Calculations on V_O + H near the interface of a-HfO2 on a-InGaZnO4 (6.3 Å into the amorphous InGaZnO4 from interface 1) with TASK (remark: one site in one model; shallow levels aren't counted; the passivant doesn't stay bonded at the defect; includes a wider rearrangement of the stack; its depth differs with its charge) yield a stable charge with the Fermi level at the VBM of amorphous InGaZnO4 of 3 e and a stable charge with the Fermi level at the CBM of amorphous InGaZnO4 of 1 e.

Calculations on the etch step (*N)SiF3 + H2S(g) → *NH + SiF3(SH)(g) (H2S breaking the last Si-N back bond; once the site has reacted with 2 HF; the site also has a dative bond) on (0001)-oriented β-Si3N4 covered by NH2 and NH species at respective areal densities of 6.0 and 6.0 per nm² (1.50 nm² cell) with transition-state theory on r2SCAN+rVV10 (remark: this method missed its lab check on barriers; other bonds change too; the reference surface relaxed to a lower form) yield a log10 of the rate of crossing the barrier in s⁻¹ (from the gas at 1 Torr, per free site, 25 °C) of -11.9, a log10 of the rate of crossing the barrier in s⁻¹ (from the gas at 1 Torr, per free site, 250 °C) of -5.9, a log10 of the rate of crossing the barrier in s⁻¹ (from the gas at 1 Torr, per free site, 600 °C) of -2.5, a log10 of the rate constant of crossing the barrier in s⁻¹ (from the adsorbed state, 25 °C) of -7.5, a log10 of the rate constant of crossing the barrier in s⁻¹ (from the adsorbed state, 250 °C) of 0.7 and a log10 of the rate constant of crossing the barrier in s⁻¹ (from the adsorbed state, 600 °C) of 5.1.

Calculations on phosphorus diffusing along a symmetric Σ3 (112)[1-10] tilt boundary in FCC iridium with r²SCAN (remark: this method missed its lab check) yield an activation energy including any defect formation (along [1-10]) of 1.16 eV, an activation energy including any defect formation (along [11-1]) of 2.63 eV, an activation energy in the easiest direction minus the bulk's of -0.97 eV and an activation energy in the easiest direction minus the bulk's, plus the segregation energy of -2.33 eV.

With GGA-PBEsol, we obtain for the band of the C-H stretch of CH3 bonded to In and Mo (the lower in wavenumber of 2 such; one mode per cell) at the reacting site after the step InMe3 → InMe2* + Me* on bare Mo(110) (1.1 nm² cell) (remark: the product may have lower forms) a mean length of the stretching bonds of 1.165 Å.

With r²SCAN, we obtain for an O atom (bonded to 3 In and 1 Zn; 2.74 Å from the defect) at an O vacancy (charge 0; the missing O was bonded to 2 In, 1 Ga and 1 Zn; nearest metals Zn at 1.6 Å, Ga at 1.7 Å, In at 2.4 Å, In at 2.6 Å and In at 3.5 Å) in amorphous In-Ga-Zn oxide (In:Ga:Zn = 2:3:1) (remark: such values missed their lab check; a learned potential made the glass) a quadrupole coupling C_Q of ¹⁷O of -4.65 MHz and a field-gradient asymmetry η of 0.49.

With binary-encounter-Bethe (BEB) theory on G0W0 levels//ωB97X-D3(BJ), we obtain for gaseous CdBr2 (name: cadmium dibromide) (remark: not checked against measurements) an electron energy at the peak of the ionization cross section of 65 eV.

With PBE0-D3(BJ)/SMD//B3LYP-D4, we obtain for the B-O hydrolysis step in the dissolution of borosilicate glass by liquid water (cluster model B(OH)2-OSi(OH)3) (4 further explicit waters, in pure water, associative path) (remark: this method missed its lab check) a Gibbs energy of the reactant complex relative to the separated reactants (25 °C) of 4.4 kJ/mol, a Gibbs energy of the first transition state relative to the separated reactants (B-O forms, 25 °C) of 37.3 kJ/mol, a Gibbs energy of the first intermediate relative to the separated reactants (adduct, 25 °C) of 26.3 kJ/mol, a Gibbs energy of the second intermediate relative to the separated reactants (adduct, 25 °C) of 43.5 kJ/mol, a Gibbs energy of the third transition state relative to the separated reactants (B-O breaks and 2 H transfers, 25 °C) of 49.5 kJ/mol and a Gibbs energy of the product complex relative to the separated reactants (25 °C) of 8.2 kJ/mol.

With r²SCAN, we obtain for a Ga atom (bonded to 4 O and 1 H; to 4 O without the defect; 2.04 Å from the defect) at interstitial H (charge -1; as H on metal; nearest metals Ga at 1.6 Å, Ga at 2.0 Å, Ga at 2.5 Å, Ga at 3.1 Å and Zn at 3.4 Å) in amorphous Ga-Zn oxide (Ga:Zn = 2:1) (remark: not checked against measurements; a learned potential made the glass; usually not the lowest form at this charge; without the cell's charged background, about 0.2 eV higher per unit of positive charge; with the core hole its sign may differ) an initial-state Ga 1s binding-energy shift (relative to its element's mean in the defect-free film) of 0.29 eV and an initial-state Ga 1s binding-energy shift (relative to the same atom without the defect) of 0.13 eV.

Calculations on the reaction Cu(acac)2(g) → Cu(s) + 9/2 C(s) + 2 CO2(g) + 7/2 CH4(g) (acac: acetylacetonate) with rev-vdW-DF2 (remark: this method missed its lab check, putting depositions too far uphill) yield an electronic reaction energy of -3.47 eV, a reaction free energy with each gas at 1 bar (200 °C) of -6.43 eV, a reaction free energy with each gas at 1 bar (300 °C) of -6.98 eV and a reaction free energy with each gas at 1 bar (400 °C) of -7.52 eV.

Calculations on a bilayer of GaSe-type In2SSe (S-In-In-Se from the bottom) in AbbA CaaC stacking (sites lettered from the bottom, anions in capitals) with LDA (remark: not checked against measurements) yield a calculated band gap of 1.2 eV.

With rev-vdW-DF2, we obtain for an ordered monolayer of the phosphonic acid C10H6F17O3P (R-PO(OH)2 → RPO3H* + H*, R = 1H,1H,2H,2H-perfluorodecyl, H* on a surface anion) on bare rutile SnO2(110) (2.33 molecules per nm², 1 per cell) (remark: this kind of calculation missed its lab check; sensitive to the slab's thickness; such changes were mostly too negative; protons moved, so the layer isn't quite the equation's product) a change in work function on coating (the step in the vacuum level, with no band bending) of 0.00 eV.

With r²SCAN, we obtain for an O atom (bonded to 4 In; 2.63 Å from the defect) at an O vacancy holding two H (charge +2; as one H on metal and a hydroxyl; the missing O was bonded to 3 In and 1 Ga; nearest metals In at 2.1 Å, Ga at 2.2 Å, In at 2.2 Å, In at 2.5 Å and In at 3.4 Å) in amorphous In-Ga oxide (In:Ga = 3:1) (remark: such values missed their lab check; a learned potential made the glass) a quadrupole coupling C_Q of ¹⁷O of -2.91 MHz and a field-gradient asymmetry η of 0.25.